When an O atom (bonded to 1 In and 3 Zn at 2.05 to 2.09 Å) in InGaZnO4 in a low-density amorphous state at 5.24 g/cm³ (sample 4, generated by quenching, no defect introduced) is calculated with r²SCAN with semicore states (remark: such values missed their lab check; a learned potential made the glass; the sign means little, as η is near 1), the ¹⁷O C_Q is 2.85 MHz.